DFT results

[r²SCAN] wurtzite AlN with Mg on 16.7% of the cation sites and Hf on 16.7% of the cation sites, (0001) film at +2% biaxial strain, one quasi-random Al32Mg8Hf8N48 cell, uniform polarization reversal through the layered hexagonal structure (remark: not checked against measurements): switching barrier = 144.9 meV per formula unit, energy of the reversed state relative to the start, with the dopants left in place = -5.7 meV per formula unit, spontaneous polarization (half the charge switched along c) = 103.8 μC/cm²